Relaxed structures from a DFT study of interstitial Cu near the interface of amorphous SiO2 on amorphous InGaZnO4

They can include metastable forms and reference structures, such as a clean host or a free molecule. Learned potentials proposed many of the starting structures, and made any amorphous part.

A periodic cell (CuGa20In20O150Si35Zn20, charge +3, net moment 2 μB), relaxed in r2SCAN:
246
Lattice="11 0 0 0 11 0 0 0 26.3236" pbc="T T T"
O 6.739 4.559 0.024
O 4.713 10.343 0.027
O 7.592 10.039 0.119
Si 9.26 10.124 0.092
O 9.606 0.685 0.411
O 6.552 1.924 0.407
O 4.452 3.756 0.538
O 1.469 7.528 0.501
Zn 0.366 5.829 0.581
Ga 6.223 0.161 0.739
Cu 0.206 1.615 0.656
Zn 8.494 2.299 0.661
O 1.994 2.453 0.686
O 2.091 10.592 0.78
In 5.306 5.86 0.925
O 9.453 6.11 0.928
O 6.497 7.591 1.178
O 9.924 9.152 1.224
In 8.526 7.628 1.861
Ga 0.909 8.66 1.948
Zn 2.924 3.937 2.011
O 8.933 3.328 2.209
O 1.017 4.727 2.151
In 2.178 0.933 2.381
O 6.129 10.732 2.5
O 0.223 1.803 2.685
O 4.309 5.374 2.693
Zn 4.794 9.252 2.738
Ga 10.644 3.6 2.802
O 2.811 8.402 2.784
O 10.986 7.43 3.081
O 0.851 10.189 3.147
O 5.955 2.778 3.166
O 3.664 10.839 3.439
O 2.985 2.568 3.467
Zn 7.843 2.503 3.554
O 8.158 8.49 3.688
Ga 5.57 4.468 3.791
Zn 3.706 6.948 3.802
O 7.035 5.57 3.927
Zn 7.521 10.263 3.87
Zn 0.801 5.857 3.967
In 5.188 1.108 4.121
Ga 2.35 9.694 4.128
O 8.614 0.829 4.188
O 5.172 8.161 4.345
O 10.433 4.391 4.492
In 10.681 0.584 4.587
In 9.969 8.133 4.784
O 2.445 6.087 4.939
Zn 6.865 7.332 4.943
O 1.73 0.62 5.323
Ga 2.642 2.218 5.272
O 6.311 10.81 5.339
In 8.45 4.869 5.371
O 4.784 4.518 5.454
O 7.32 3.083 5.559
O 2.649 8.988 5.735
O 10.534 9.832 5.719
O 8.632 6.883 5.836
O 4.326 1.833 5.927
O 0.217 6.945 6.068
Zn 5.114 9.27 6.052
O 10.146 1.816 6.273
O 1.914 3.561 6.332
Ga 3.208 4.988 6.319
In 7.988 1.19 6.393
Zn 10.915 3.602 6.427
Ga 1.891 7.506 6.555
Ga 5.671 3.481 6.763
O 6.286 7.913 7
In 2.026 10.483 7.231
O 9.474 4.724 7.276
O 3.069 6.404 7.454
Ga 10.024 6.576 7.491
O 6.177 1.808 7.637
Zn 10.086 9.783 7.627
O 4.265 10.127 7.585
O 8.218 10.506 7.577
Ga 4.553 0.937 7.743
O 6.628 4.871 7.671
O 4.045 3.892 7.91
Ga 7.563 8.825 7.966
O 2.769 1.266 8.173
O 1.557 8.604 8.161
O 9.259 8.082 8.26
Zn 10.381 1.617 8.365
Ga 2.413 3.041 8.446
Zn 5.693 6.6 8.401
O 0.359 10.977 8.435
O 8.526 2.207 8.481
Ga 7.988 4.008 8.624
O 0.563 3.227 8.733
O 0.403 6.107 8.737
Ga 6.867 1.444 9.44
In 2.287 6.961 9.413
O 4.353 7.633 9.506
O 5.054 0.701 9.71
Ga 10.795 4.657 9.667
O 6.867 9.078 9.666
Zn 4.856 4.119 9.832
In 4.782 9.598 9.81
O 8.958 4.939 9.906
O 6.631 3.266 9.986
Zn 0.909 9.637 9.977
O 3.137 3.032 10.24
O 6.266 6.084 10.413
O 3.484 5.55 10.569
O 2.834 10.107 10.735
O 10.284 10.362 10.797
O 7.647 0.713 10.945
In 3.069 1.113 10.919
In 8.363 9.616 10.999
O 1.374 8.012 11.082
Ga 7.938 5.894 11.179
O 0.547 4.988 11.319
Ga 4.761 6.745 11.305
O 9.786 2.565 11.389
Zn 2.376 4.268 11.534
O 8.94 7.354 11.665
Ga 10.537 0.913 11.786
In 7.777 2.68 11.847
O 1.242 1.601 11.931
O 4.759 8.513 12.045
In 0.139 6.921 12.352
O 5.705 2.619 12.515
Zn 10.596 3.864 12.619
O 7.636 4.686 12.551
In 2.675 8.944 12.745
O 7.559 9.472 12.924
O 3.581 1.121 13.009
O 4.544 5.747 13.065
O 9.901 0.075 13.369
O 2.17 6.873 13.389
Si 5.056 1.479 13.527
O 2.439 4.162 13.456
O 10.21 5.527 13.629
Zn 8.517 7.884 13.605
Ga 5.735 9.157 13.568
O 5.903 0.135 13.68
O 10.415 8.423 13.674
Zn 7.901 0.201 13.805
O 1.356 10.231 13.75
In 6.014 4.407 13.854
Si 3.086 5.621 13.898
In 1.819 1.97 13.956
O 8.184 2.117 13.996
O 10.826 2.699 14.143
Si 10.818 9.924 14.127
O 6.595 7.699 14.421
O 4.043 9.217 14.513
O 5.104 2.625 14.699
Si 9.427 2.574 14.971
Si 9.753 5.471 15.183
O 8.651 6.676 15.412
O 9.047 4.056 15.506
O 3.426 5.64 15.477
O 6.379 5.276 15.597
Si 7 6.73 15.674
O 10.327 10.065 15.68
O 2.272 1.975 15.886
O 0.041 5.669 16.11
Si 4.011 9.662 16.099
O 9.669 1.573 16.206
O 5.323 10.596 16.266
O 7.848 10.78 16.419
Si 9.456 0.028 16.64
O 2.696 10.469 16.557
O 4.372 3.7 17.009
Si 3.574 5.096 17.005
Si 2.454 0.988 17.127
O 6.653 7.395 17.094
O 4.214 8.415 17.085
Si 6.468 0.174 17.23
O 6.255 1.776 17.366
O 2.074 4.932 17.617
Si 0.567 5.526 17.622
Si 4.918 2.516 17.948
Si 5.241 7.473 17.902
O 3.742 1.406 18.041
O 4.451 6.069 17.971
O 1.172 1.025 18.106
O 0.571 7.033 18.221
O 9.863 10.795 18.172
O 10.553 4.598 18.494
O 6.438 10.517 18.707
Si 10.869 0.766 19.005
O 10.011 2.115 19.275
O 5.686 8.074 19.349
O 5.315 3.12 19.401
O 2.58 8.143 19.587
Si 1.124 7.432 19.671
Si 10.286 3.621 19.756
Si 5.834 9.611 19.897
O 4.316 9.993 20.337
O 0.291 0.091 20.403
O 3.068 4.038 20.398
O 0.126 8.45 20.438
O 1.29 6.07 20.518
Si 4.646 3.879 20.644
O 0.595 3.549 20.691
O 9.069 4.157 20.725
O 5.209 5.385 20.866
Si 3.292 8.861 20.86
Si 1.722 4.62 21.042
O 6.704 9.799 21.245
Si 0.569 9.772 21.276
O 2.129 9.608 21.701
O 4.006 7.695 21.757
O 4.889 3.034 22.004
Si 4.969 6.438 22.064
Si 8.767 3.986 22.298
O 6.45 6.966 22.418
O 7.468 3.079 22.57
O 1.857 4.782 22.643
O 10.751 9.883 22.65
Si 6.684 10.388 22.769
O 6.014 0.859 22.873
O 8.872 8.058 22.93
Si 6.026 2.457 22.979
O 10.091 3.393 23.043
O 8.508 5.42 23.111
Si 7.801 6.908 23.248
O 8.252 10.618 23.16
O 4.316 5.608 23.341
Si 9.403 9.525 23.41
Si 2.841 5.134 23.845
O 5.976 9.386 23.806
O 5.65 2.919 24.504
Si 10.454 3.439 24.61
O 2.819 3.737 24.729
O 2.263 6.392 24.705
O 7.47 6.954 24.858
O 2.978 0.976 25.05
O 0.584 2.267 24.988
O 9.756 9.548 24.998
O 2.758 9.14 25.077
O 10.852 4.89 25.213
Si 2.225 2.391 25.367
O 9.025 3.178 25.369
In 8.581 5.285 25.61
In 6.073 8.489 25.594
Si 2.669 7.619 25.682
Si 3.129 10.532 25.856
Si 5.774 3.244 26.072
O 4.219 7.308 26.159

A periodic cell (CuGa20In20O150Si35Zn20, charge +1), relaxed in r2SCAN:
246
Lattice="11 0 0 0 11 0 0 0 26.3236" pbc="T T T"
O 7.598 9.993 0.148
Si 9.266 10.046 0.102
O 9.653 0.585 0.392
Cu 0.275 1.457 0.443
O 6.668 1.907 0.396
O 1.491 7.511 0.517
Zn 8.665 2.261 0.613
O 1.947 2.481 0.612
O 4.542 3.71 0.572
Zn 0.399 5.779 0.585
Ga 6.259 0.162 0.743
O 2.177 10.567 0.792
In 5.351 5.821 0.931
O 9.488 6.032 0.945
O 6.6 7.493 1.141
O 9.937 9.067 1.215
In 8.587 7.543 1.927
Zn 2.944 3.899 2.004
Ga 0.899 8.637 1.987
O 9.031 3.197 2.23
O 1.044 4.714 2.183
In 2.017 0.971 2.335
O 6.073 10.749 2.495
O 4.303 5.378 2.683
O 2.71 8.415 2.846
Zn 4.674 9.321 2.769
Ga 10.69 3.576 2.891
O 10.91 7.419 3.098
O 0.769 10.203 3.139
O 6.005 2.809 3.16
O 0.472 1.992 3.369
O 3.145 2.51 3.424
O 3.568 10.866 3.401
Zn 7.865 2.472 3.564
O 8.146 8.511 3.7
Ga 5.567 4.481 3.79
Zn 3.661 6.953 3.782
O 7.027 5.6 3.919
Zn 7.426 10.262 3.9
Zn 0.762 5.873 3.987
In 5.088 1.17 4.057
Ga 2.261 9.785 4.191
O 8.576 0.79 4.263
O 5.139 8.161 4.294
O 10.353 4.488 4.518
In 10.657 0.583 4.703
In 9.937 8.153 4.824
O 2.417 6.086 4.939
Zn 6.827 7.36 4.93
Ga 2.577 2.189 5.199
O 6.174 10.83 5.303
O 1.779 0.526 5.389
O 4.772 4.551 5.45
In 8.392 4.908 5.417
O 7.301 3.102 5.568
O 2.682 8.958 5.734
O 10.636 9.793 5.776
O 4.28 1.875 5.919
O 8.588 6.926 5.875
Zn 5.03 9.271 6.017
O 0.194 6.949 6.092
O 10.125 1.828 6.344
O 1.872 3.542 6.264
Ga 3.169 4.959 6.306
In 7.951 1.214 6.411
Zn 10.881 3.622 6.38
Ga 1.884 7.498 6.547
Ga 5.632 3.481 6.752
O 6.224 7.909 6.972
O 9.457 4.738 7.299
In 2.014 10.457 7.275
O 8.215 10.444 7.444
O 3.026 6.369 7.457
Ga 10.015 6.583 7.524
O 6.144 1.802 7.625
O 6.614 4.883 7.639
O 4.244 10.125 7.6
Ga 4.513 0.943 7.702
Zn 10.077 9.77 7.663
O 4.008 3.885 7.906
Ga 7.531 8.801 7.916
O 2.743 1.26 8.176
O 1.546 8.586 8.171
O 9.228 8.079 8.294
Zn 10.365 1.625 8.391
Zn 5.668 6.585 8.396
O 8.493 2.196 8.471
Ga 2.397 3.021 8.473
O 0.335 10.968 8.477
Ga 7.961 4.006 8.623
O 0.555 3.232 8.746
O 0.38 6.115 8.772
Ga 6.81 1.459 9.442
In 2.281 6.951 9.42
O 4.342 7.622 9.503
O 6.851 9.094 9.616
O 5.021 0.706 9.701
Ga 10.774 4.652 9.679
In 4.765 9.596 9.791
O 6.619 3.293 9.931
Zn 4.834 4.095 9.872
O 8.939 4.912 9.925
Zn 0.917 9.654 10.016
O 3.123 3.025 10.257
O 6.264 6.09 10.419
O 3.476 5.544 10.589
O 2.832 10.118 10.752
O 7.657 0.693 10.88
In 8.356 9.627 10.944
O 10.297 10.351 10.856
In 3.131 1.122 11.007
O 1.37 8.004 11.087
Ga 7.915 5.848 11.22
O 0.53 4.975 11.333
Ga 4.766 6.726 11.332
O 9.751 2.534 11.41
Zn 2.355 4.262 11.547
O 8.939 7.312 11.664
Ga 10.557 0.913 11.837
In 7.721 2.654 11.842
O 1.257 1.617 11.97
O 4.756 8.508 12.036
O 5.681 2.516 12.352
In 0.123 6.918 12.354
Zn 10.548 3.85 12.616
O 7.588 4.65 12.585
In 2.681 8.938 12.743
O 7.567 9.48 12.864
O 3.582 1.115 13.08
O 4.556 5.733 13.083
O 9.902 0.071 13.411
O 2.172 6.875 13.389
Si 5.09 1.545 13.548
O 2.443 4.178 13.473
Ga 5.741 9.204 13.536
O 10.2 5.515 13.634
Zn 8.492 7.888 13.569
O 5.913 0.142 13.656
O 10.388 8.404 13.691
Zn 7.89 0.209 13.772
O 1.347 10.178 13.752
In 5.942 4.231 13.909
Si 3.101 5.636 13.904
In 1.877 2.045 14.002
O 8.194 2.115 14.016
O 10.834 2.702 14.141
Si 10.813 9.901 14.143
O 6.602 7.747 14.402
O 4.055 9.226 14.506
O 5.088 2.542 14.793
Si 9.444 2.568 14.978
Si 9.733 5.474 15.183
O 8.626 6.667 15.405
O 9.068 4.048 15.537
O 3.404 5.668 15.492
O 6.339 5.299 15.556
Si 6.971 6.738 15.631
O 10.344 10.043 15.706
O 2.072 2.041 15.98
O 0.021 5.719 16.11
Si 4.026 9.708 16.074
O 9.704 1.569 16.216
O 5.351 10.614 16.267
O 7.869 10.793 16.437
O 2.711 10.534 16.493
Si 9.476 0.027 16.646
Si 3.563 5.138 17.021
Si 2.438 1.015 17.138
O 4.357 3.756 17.075
O 6.628 7.42 17.052
O 4.195 8.476 17.092
Si 6.486 0.207 17.227
O 6.286 1.804 17.392
O 2.06 4.983 17.633
Si 0.549 5.557 17.616
Si 4.931 2.537 17.935
Si 5.233 7.52 17.877
O 3.761 1.422 18.005
O 4.425 6.132 17.979
O 1.237 0.94 18.221
O 9.879 10.792 18.183
O 0.535 7.051 18.253
O 10.543 4.609 18.472
O 6.457 10.547 18.708
Si 10.877 0.748 19.038
O 10.045 2.12 19.261
O 5.7 8.102 19.328
O 5.317 3.093 19.42
O 2.566 8.188 19.566
Si 10.287 3.633 19.732
Si 1.128 7.446 19.686
Si 5.85 9.633 19.885
O 4.33 10.017 20.323
O 3.068 4.021 20.413
O 0.213 0.091 20.47
O 1.343 6.096 20.541
O 0.134 8.449 20.477
O 0.585 3.598 20.684
Si 4.649 3.863 20.652
O 9.036 4.155 20.66
Si 3.299 8.889 20.835
O 5.21 5.376 20.851
Si 1.736 4.632 21.061
O 6.716 9.8 21.238
Si 0.573 9.774 21.314
O 4.007 7.706 21.713
O 2.148 9.644 21.688
O 4.889 3.031 22.024
Si 4.977 6.455 22.028
Si 8.745 3.998 22.238
O 6.452 6.999 22.363
O 7.469 3.063 22.522
O 1.89 4.776 22.665
O 10.797 9.844 22.715
Si 6.717 10.377 22.767
O 6.033 0.843 22.864
O 8.874 8.051 22.865
Si 6.042 2.442 22.979
O 10.085 3.454 22.961
O 8.476 5.427 23.029
O 8.293 10.616 23.131
Si 7.797 6.912 23.204
O 4.349 5.641 23.319
Si 9.41 9.492 23.409
O 6.046 9.362 23.811
Si 2.892 5.147 23.856
O 5.708 2.888 24.512
Si 10.534 3.484 24.51
O 0.742 2.39 24.666
O 2.314 6.411 24.705
O 2.96 3.778 24.756
O 7.495 6.934 24.813
O 3.026 0.987 25.045
O 9.708 9.441 25
O 10.872 4.951 25.139
O 2.8 9.137 25.084
Si 2.262 2.423 25.309
O 9.13 3.168 25.316
In 8.634 5.28 25.583
In 6.123 8.471 25.62
Si 2.7 7.623 25.712
Si 3.181 10.542 25.852
Si 5.856 3.212 26.084
O 4.249 7.308 26.203
O 6.802 4.543 26.319
O 4.776 10.343 26.3

A periodic cell (CuGa20In20O150Si35Zn20, charge +1), relaxed in r2SCAN:
246
Lattice="11 0 0 0 11 0 0 0 26.3236" pbc="T T T"
O 6.704 4.549 -0.002
Si 9.015 9.827 0.151
O 6.638 1.873 0.4
O 1.47 7.681 0.435
O 4.504 3.66 0.538
Cu 0.555 4.776 0.515
Zn 8.844 1.956 0.644
Ga 6.207 0.132 0.666
O 2.041 2.474 0.74
O 9.46 0.216 0.78
In 5.095 5.766 0.756
O 2.143 10.408 0.814
Zn 10.654 7.087 1.064
O 9.327 8.573 1.132
O 9.163 5.892 1.23
O 6.078 7.598 1.242
Zn 3.045 3.825 2.025
Ga 1.55 8.82 1.954
In 2.031 0.996 2.247
O 9.132 3.117 2.169
In 7.894 7.239 2.158
O 1.162 4.641 2.271
O 6.211 10.732 2.443
O 4.367 5.357 2.672
Zn 4.94 9.227 2.696
O 3.114 8.419 2.833
Ga 10.746 3.523 2.902
O 0.326 7.505 2.95
O 6.101 2.838 3.138
O 0.991 10.189 3.164
O 3.7 10.91 3.271
O 0.538 1.945 3.365
Zn 7.947 2.438 3.491
O 3.225 2.494 3.457
Ga 5.692 4.524 3.727
O 7.158 5.701 3.789
O 8.205 8.515 3.768
Zn 0.95 5.857 3.931
Zn 3.898 6.938 3.86
Zn 7.553 10.3 3.867
In 5.171 1.188 4.008
O 8.675 0.82 4.287
Ga 2.494 9.934 4.256
O 5.339 8.159 4.367
O 10.472 4.502 4.492
In 10.124 8.139 4.603
In 10.759 0.584 4.715
O 2.57 6.101 4.935
Zn 6.988 7.428 5.13
Ga 2.691 2.203 5.214
In 8.53 4.907 5.348
O 6.278 10.875 5.274
O 1.919 0.519 5.418
O 4.932 4.615 5.416
O 7.406 3.155 5.534
O 2.857 8.973 5.722
O 10.665 9.77 5.684
O 8.786 6.907 5.8
O 4.402 1.907 5.912
O 0.331 6.986 5.986
Zn 5.164 9.322 6.022
O 10.241 1.841 6.343
O 1.987 3.565 6.273
Ga 3.315 4.975 6.305
In 8.047 1.241 6.394
Zn 10.992 3.638 6.403
Ga 2.018 7.506 6.491
Ga 5.759 3.516 6.721
O 6.365 7.95 7.029
O 9.559 4.758 7.268
In 2.162 10.461 7.316
O 3.159 6.4 7.441
Ga 10.123 6.619 7.414
O 8.32 10.506 7.496
O 6.263 1.841 7.61
O 6.71 4.921 7.633
Zn 10.189 9.769 7.577
O 4.371 10.165 7.605
Ga 4.627 0.991 7.702
O 4.118 3.908 7.88
Ga 7.659 8.859 7.977
O 1.632 8.588 8.111
O 2.848 1.294 8.176
O 9.348 8.094 8.243
Zn 10.46 1.627 8.389
Ga 2.486 3.059 8.443
Zn 5.753 6.618 8.42
O 0.43 10.965 8.441
O 8.599 2.232 8.467
Ga 8.056 4.041 8.605
O 0.639 3.258 8.73
O 0.481 6.132 8.687
Ga 6.927 1.487 9.43
In 2.355 6.987 9.387
O 4.415 7.671 9.505
Ga 10.846 4.705 9.63
O 5.125 0.743 9.69
O 6.946 9.106 9.661
In 4.861 9.637 9.814
O 6.712 3.32 9.921
Zn 4.926 4.127 9.864
O 9.014 4.968 9.902
Zn 0.971 9.689 10.005
O 3.205 3.067 10.234
O 6.304 6.098 10.421
O 3.528 5.582 10.567
O 2.895 10.158 10.726
O 10.361 10.404 10.826
O 7.732 0.721 10.895
In 3.184 1.164 10.982
In 8.436 9.66 10.993
O 1.419 8.039 11.058
Ga 7.969 5.871 11.207
O 0.581 5.019 11.299
Ga 4.807 6.757 11.33
O 9.799 2.582 11.4
Zn 2.405 4.295 11.516
O 8.98 7.342 11.661
Ga 10.603 0.963 11.818
In 7.77 2.688 11.844
O 1.306 1.662 11.944
O 4.796 8.539 12.037
O 5.72 2.539 12.339
In 0.167 6.946 12.332
Zn 10.617 3.884 12.6
O 7.624 4.685 12.579
In 2.713 8.973 12.73
O 7.606 9.491 12.892
O 3.615 1.136 13.058
O 4.577 5.754 13.078
O 9.93 0.098 13.372
O 2.46 4.198 13.446
O 2.2 6.901 13.372
Si 5.121 1.566 13.532
O 5.937 0.16 13.641
O 10.244 5.541 13.623
Zn 8.525 7.892 13.581
Ga 5.764 9.225 13.551
O 10.425 8.432 13.66
O 1.372 10.217 13.738
Zn 7.914 0.231 13.761
In 5.967 4.251 13.892
Si 3.118 5.654 13.891
In 1.911 2.058 13.991
O 8.219 2.13 13.998
O 10.861 2.715 14.127
Si 10.834 9.932 14.117
O 6.605 7.759 14.404
O 4.059 9.244 14.498
O 5.107 2.564 14.776
Si 9.469 2.579 14.961
Si 9.75 5.484 15.164
O 8.636 6.679 15.377
O 9.079 4.059 15.506
O 6.355 5.303 15.549
O 3.396 5.664 15.484
Si 6.978 6.745 15.626
O 10.325 10.059 15.668
O 2.066 2.026 15.975
O 0.017 5.715 16.119
Si 4.018 9.714 16.072
O 9.704 1.575 16.2
O 5.337 10.631 16.249
O 7.855 10.806 16.445
O 2.698 10.525 16.508
Si 9.466 0.033 16.63
Si 3.546 5.127 17.014
Si 2.419 1.011 17.147
O 4.345 3.747 17.067
O 6.629 7.412 17.053
O 4.2 8.476 17.081
Si 6.465 0.207 17.23
O 6.269 1.804 17.406
O 2.044 4.961 17.628
Si 0.528 5.522 17.627
Si 4.912 2.536 17.944
Si 5.225 7.507 17.867
O 3.741 1.421 18.014
O 4.411 6.123 17.963
O 1.213 0.95 18.229
O 9.881 10.763 18.157
O 0.506 7.006 18.281
O 10.516 4.56 18.468
O 6.392 10.528 18.699
Si 10.852 0.721 19.042
O 9.977 2.072 19.26
O 5.677 8.075 19.326
O 5.294 3.099 19.427
O 2.534 8.114 19.618
Si 10.238 3.585 19.73
Si 1.086 7.389 19.723
Si 5.808 9.605 19.884
O 3.027 4 20.39
O 4.289 9.96 20.357
O 0.179 0.043 20.467
O 0.086 8.399 20.495
O 1.268 6.031 20.575
O 0.551 3.503 20.654
Si 4.602 3.837 20.666
O 9.025 4.132 20.695
O 5.157 5.345 20.91
Si 3.256 8.837 20.882
Si 1.678 4.554 21.049
O 6.706 9.781 21.212
Si 0.511 9.728 21.332
O 2.088 9.593 21.715
O 3.968 7.664 21.772
O 4.81 2.977 22.025
Si 4.899 6.39 22.113
Si 8.696 3.939 22.267
O 7.39 3.033 22.485
O 6.374 6.881 22.528
O 1.789 4.625 22.655
O 10.703 9.789 22.714
Si 6.64 10.324 22.753
O 5.984 0.804 22.852
Si 5.979 2.4 22.972
O 9.995 3.305 23.001
O 8.806 7.97 22.957
O 8.447 5.344 23.113
O 8.198 10.52 23.201
Si 7.75 6.817 23.326
O 4.199 5.564 23.36
Si 9.347 9.426 23.472
O 5.855 9.31 23.71
Si 2.724 5.079 23.863
O 5.662 2.857 24.505
Si 10.395 3.293 24.562
O 2.067 6.411 24.568
O 0.61 2.266 24.837
O 2.759 3.768 24.846
O 7.454 6.874 24.942
O 2.723 9.15 24.945
O 2.901 0.955 25.106
O 9.689 9.409 25.052
O 10.72 4.807 25.166
Si 2.124 2.372 25.44
O 9.001 3.008 25.376
Si 2.562 7.621 25.514
In 5.941 8.442 25.525
In 8.594 5.152 25.722
Si 3.101 10.492 25.813
O 4.104 7.216 25.93
Si 5.844 3.159 26.08
O 7.364 9.907 26.229
O 4.678 10.308 26.282

A periodic cell (CuGa20In20O150Si35Zn20, charge +2, net moment 1 μB), relaxed in r2SCAN:
246
Lattice="11 0 0 0 11 0 0 0 26.3236" pbc="T T T"
Si 9.153 9.958 0.044
O 7.5 9.967 0.063
O 4.698 10.38 0.072
O 9.592 0.521 0.174
O 6.713 1.904 0.388
O 4.65 3.777 0.505
O 1.486 7.566 0.494
Zn 0.434 5.799 0.633
O 1.99 10.783 0.566
Ga 6.236 0.182 0.73
Zn 8.725 2.197 0.653
O 2.277 2.578 0.757
In 5.356 5.799 0.882
O 9.522 6.058 0.958
O 6.568 7.483 1.135
O 9.806 9.079 1.236
In 8.536 7.507 1.956
Ga 0.907 8.587 2.036
Zn 2.957 3.968 2.078
O 9.012 3.213 2.224
O 1.031 4.747 2.23
In 2.032 1.086 2.297
O 6.121 10.761 2.485
O 4.313 5.391 2.669
Zn 4.732 9.33 2.747
O 2.73 8.436 2.811
Ga 10.668 3.602 2.886
O 0.805 10.226 3.049
O 10.908 7.416 3.119
O 0.379 1.949 3.207
O 5.998 2.823 3.154
O 3.572 10.909 3.264
O 3.123 2.566 3.499
Zn 7.855 2.475 3.559
O 8.132 8.502 3.726
Ga 5.58 4.501 3.781
Zn 3.672 6.973 3.758
O 7.046 5.615 3.919
Zn 7.436 10.267 3.914
In 5.082 1.182 4.038
Zn 0.751 5.871 4.045
Ga 2.291 9.842 4.134
O 8.579 0.8 4.268
O 5.145 8.171 4.276
O 10.354 4.469 4.538
In 10.669 0.607 4.664
In 9.93 8.169 4.835
O 2.441 6.109 4.934
Zn 6.827 7.364 4.95
O 1.802 0.555 5.338
Ga 2.617 2.219 5.259
O 6.144 10.83 5.279
O 4.795 4.567 5.446
In 8.394 4.91 5.432
O 7.308 3.103 5.565
O 2.698 9.001 5.683
O 10.688 9.813 5.735
O 4.322 1.887 5.934
O 8.608 6.925 5.896
Zn 5.028 9.28 6.007
O 0.217 6.956 6.074
O 10.156 1.828 6.335
O 1.892 3.573 6.304
Ga 3.201 4.99 6.307
In 7.978 1.231 6.415
Zn 10.894 3.628 6.409
Ga 1.915 7.525 6.509
Ga 5.646 3.475 6.743
O 6.235 7.917 6.959
In 2.026 10.472 7.241
O 9.469 4.741 7.308
O 3.071 6.415 7.437
O 8.245 10.425 7.37
Ga 10.035 6.591 7.514
O 6.17 1.798 7.638
O 6.631 4.878 7.636
Zn 10.105 9.776 7.627
O 4.249 10.129 7.6
Ga 4.535 0.943 7.71
O 4.031 3.906 7.904
Ga 7.554 8.804 7.901
O 2.754 1.279 8.142
O 1.558 8.597 8.132
O 9.255 8.093 8.287
Zn 10.386 1.626 8.394
Zn 5.667 6.591 8.373
O 8.514 2.197 8.478
Ga 2.41 3.04 8.457
O 0.355 10.971 8.46
Ga 7.978 4.011 8.624
O 0.565 3.234 8.749
O 0.404 6.112 8.753
In 2.292 6.97 9.395
Ga 6.817 1.469 9.454
O 4.357 7.635 9.496
O 6.872 9.134 9.594
O 5.026 0.717 9.709
Ga 10.788 4.661 9.675
Zn 4.847 4.118 9.848
In 4.778 9.606 9.787
O 6.631 3.299 9.948
O 8.953 4.921 9.925
Zn 0.922 9.662 9.998
O 3.137 3.033 10.243
O 6.274 6.101 10.404
O 3.484 5.557 10.568
O 2.837 10.123 10.738
O 10.3 10.371 10.83
O 7.659 0.711 10.903
In 8.37 9.623 10.947
In 3.117 1.127 10.983
O 1.375 8.014 11.068
Ga 7.927 5.874 11.2
O 0.542 4.989 11.327
Ga 4.772 6.74 11.31
O 9.783 2.551 11.403
Zn 2.37 4.274 11.53
O 8.945 7.339 11.654
Ga 10.567 0.92 11.827
In 7.765 2.679 11.842
O 1.266 1.622 11.965
O 4.769 8.519 12.026
In 0.138 6.926 12.347
O 5.713 2.55 12.394
Zn 10.584 3.862 12.622
O 7.611 4.675 12.571
In 2.69 8.945 12.729
O 7.571 9.487 12.867
O 3.597 1.124 13.056
O 4.561 5.74 13.065
O 9.913 0.076 13.398
O 2.182 6.88 13.374
Si 5.096 1.53 13.54
O 2.451 4.178 13.457
Ga 5.748 9.196 13.537
O 10.221 5.527 13.638
Zn 8.508 7.896 13.574
O 5.924 0.147 13.672
O 10.403 8.415 13.679
O 1.361 10.194 13.737
Zn 7.908 0.212 13.773
In 5.97 4.286 13.877
Si 3.106 5.637 13.892
In 1.879 2.038 13.993
O 8.204 2.121 14.005
O 10.843 2.704 14.143
Si 10.829 9.911 14.133
O 6.612 7.736 14.389
O 4.062 9.228 14.493
O 5.095 2.58 14.756
Si 9.45 2.573 14.977
Si 9.748 5.478 15.186
O 8.64 6.674 15.401
O 9.069 4.054 15.524
O 3.415 5.661 15.478
O 6.357 5.295 15.554
Si 6.986 6.739 15.63
O 10.365 10.054 15.695
O 2.125 2.031 15.966
O 0.025 5.703 16.13
Si 4.03 9.69 16.07
O 9.704 1.572 16.213
O 5.364 10.581 16.268
O 7.883 10.779 16.423
O 2.725 10.525 16.498
Si 9.489 0.026 16.64
O 4.379 3.739 17.036
Si 3.575 5.12 17.004
O 6.63 7.418 17.047
Si 2.46 1.009 17.141
O 4.185 8.443 17.069
Si 6.502 0.188 17.218
O 6.293 1.788 17.348
O 2.076 4.95 17.621
Si 0.568 5.536 17.631
Si 4.955 2.533 17.918
Si 5.23 7.505 17.867
O 3.78 1.423 18.009
O 4.437 6.108 17.967
O 1.247 0.943 18.209
O 9.892 10.784 18.175
O 0.571 7.034 18.26
O 10.572 4.59 18.504
O 6.478 10.55 18.709
Si 10.896 0.726 19.039
O 10.065 2.095 19.288
O 5.692 8.104 19.311
O 5.377 3.114 19.379
O 2.597 8.184 19.581
Si 1.175 7.414 19.694
Si 10.343 3.602 19.761
Si 5.856 9.629 19.876
O 4.341 10.032 20.318
O 3.132 3.94 20.447
O 0.237 0.038 20.456
O 1.427 6.042 20.5
O 0.174 8.387 20.519
Si 4.725 3.861 20.634
O 0.659 3.539 20.684
O 9.145 4.127 20.756
O 5.207 5.402 20.818
Si 3.328 8.895 20.846
Si 1.801 4.586 21.053
O 6.717 9.762 21.237
Si 0.595 9.736 21.324
O 4.069 7.732 21.723
O 2.17 9.63 21.712
O 5.062 3.051 21.992
Si 5.007 6.453 22.022
Si 8.884 3.914 22.33
O 6.51 6.921 22.369
O 7.636 2.939 22.587
O 1.912 4.779 22.655
O 10.801 9.826 22.723
O 8.934 7.956 22.812
Si 6.696 10.326 22.769
O 6.063 0.813 22.872
Si 6.152 2.411 22.977
O 10.233 3.386 23.072
O 8.548 5.339 23.128
Si 7.852 6.836 23.208
O 8.272 10.503 23.164
O 4.361 5.654 23.314
Si 9.417 9.399 23.387
Si 2.887 5.205 23.844
O 5.949 9.344 23.798
O 5.792 2.896 24.49
Si 10.614 3.43 24.644
O 2.3 6.502 24.639
O 2.92 3.867 24.791
O 7.546 6.94 24.812
O 3.138 1.094 25.018
O 0.781 2.285 24.988
O 9.691 9.305 24.99
O 2.801 9.201 25.067
O 10.989 4.902 25.219
O 9.195 3.155 25.396
Si 2.39 2.505 25.464
In 8.711 5.281 25.591
In 6.111 8.419 25.581
Si 2.697 7.675 25.681
Si 3.199 10.624 25.777
Cu 0.415 0.581 26.147
Si 5.963 3.236 26.053
O 4.236 7.327 26.174
O 6.907 4.557 26.308
